the reaction RuCl2(CO)2* → RuCl2(CO)* + CO* on Ru(0001) precovered with 5.9 Cl per nm², 1.02 nm² cell by rev-vdW-DF2 (remark: the barrier may be too high, as the path starts above the reactants' lowest state; the saddle has no imaginary mode on a rigid slab; the barrier may be too low, as DFT didn't follow the whole path; an earlier saddle may be higher) => length of the breaking Ru-C bond in the transition state 2.75 angstrom, transition-state net Bader charge of the adsorbate -0.66 e, ZPVE correction to the forward barrier height -0.03 eV
reaction Ru(dmbd)(CO)3* → Ru(CO)3* + dmbd* on Al-terminated RuAl(100), dmbd: 2,3-dimethylbutadiene by rev-vdW-DF2 (remark: DFT didn't follow the whole path) => length of the breaking Ru-C bond in the transition state 2.21 angstrom, rigid-slab imaginary frequency at the first-order saddle point, given as a positive number 98 cm^-1, transition-state net Bader charge of the adsorbate -1.96 e, ZPVE correction to the forward barrier height -0.05 eV
reaction Ru(Me-amd)2(CO)* → Ru(Me-amd)2* + CO* on Ru/Si-terminated CsCl-type RuSi(110), Me-amd: N,N'-dimethylacetamidinate by rev-vdW-DF2 => length of the breaking Ru-C bond in the transition state 2.03 angstrom, rigid-slab imaginary frequency at the first-order saddle point, given as a positive number 390 cm^-1, transition-state net Bader charge of the adsorbate -1.07 e, ZPVE correction to the forward barrier height -0.07 eV